Crystal & Symmetry & Case & Method & C$_{Q}$(¹¹⁵In) [MHz] & Atomic spin population (Voronoi partitioning) [electrons] \\
\hline
c-In$_{2}$O$_{3}$ & - & Si$_{In}$–O$_{i}$ pair, charge +2, spin 1/2, on the In site with 6 O at a mean 2.19 Å, about C1 symmetry, nucleus: In with 6 O at 2.11 to 2.21 Å, 4.47 Å from the atom with the most spin & r²SCAN on HSE06 geometries & 131 & 0.001 \\
monoclinic InGaZnO$_{4}$ & P2/m & W$_{In}$–V$_{In}$ pair, Ga and Zn ordered in rows, charge +2, spin 1, on the In site with 6 O at a mean 2.19 Å and the In site with 6 O at a mean 2.19 Å, about C2 symmetry, nucleus: In with 6 O at 2.13 to 2.21 Å, 2.19 Å from the atom with the most spin & DD-PBE0 on HSE06 geometries & 152 & -0.009 \\